Calculated properties

* Nb2Mo16C9 [No. 8], dopants far apart: PET-OMat-S (machine-learned potential) E(pair) − E(isolated defects) 0.015 eV
* Ga3Al19In2Sb24 [No. 157], pair in the close arrangement: r2SCAN+D3(BJ)-ATM E(pair) − E(isolated defects) 0.076 eV